orthorhombic Na2LiSn3N3 (Cmc21) by r²SCAN+rVV10 => modulus of rigidity 34 GPa, Young modulus 85 GPa
orthorhombic K2NaZn4InF12 (Imm2) by r²SCAN+rVV10 => modulus of rigidity 34 GPa, Young modulus 90 GPa
hexagonal CaPd2B (P6222) by r2SCAN meta-GGA => modulus of rigidity 34 GPa, Young modulus 93 GPa
Y2AlC (P63/mmc) by r2SCAN meta-GGA => modulus of rigidity 37 GPa, Young modulus 95 GPa
rhombohedral Th2BCl2 (R-3m) by r²SCAN+rVV10 => modulus of rigidity 22 GPa, Young modulus 56 GPa
NiAl4GeO9 (P-1) by r²SCAN+U => modulus of rigidity 138 GPa, Young modulus 348 GPa
hexagonal Mn7Al6B28 (P6/m) by r2SCAN meta-GGA => modulus of rigidity 134 GPa, Young modulus 322 GPa
orthorhombic LiAlSi2N4 (Pbca) by r2SCAN meta-GGA => modulus of rigidity 115 GPa, Young modulus 287 GPa
orthorhombic VReN3 (Cmcm) by r2SCAN meta-GGA => modulus of rigidity 148 GPa, Young modulus 377 GPa
tetragonal MgSi4C3N2 (I-4m2) by r²SCAN+rVV10 => modulus of rigidity 155 GPa, Young modulus 374 GPa
Cd2GeI4Cl2 (P-3m1) by r²SCAN+rVV10 => modulus of rigidity 10 GPa, Young modulus 26 GPa
Na5WSbSe8 (I-4m2) by r²SCAN+rVV10 => modulus of rigidity 9 GPa, Young modulus 24 GPa
cubic NiAlGe (F-43m) by r2SCAN meta-GGA => modulus of rigidity 57 GPa, Young modulus 151 GPa
monoclinic Si2O3S (C2/m) by r²SCAN+rVV10 => modulus of rigidity 8 GPa, Young modulus 22 GPa
tetragonal Ba2Sr2CdSc2HfO8Te2 (I-4m2) by r2SCAN meta-GGA => modulus of rigidity 51 GPa, Young modulus 129 GPa
rhombohedral zirconium nitride fluoride (R-3m) by r²SCAN+rVV10 => modulus of rigidity 76 GPa, Young modulus 201 GPa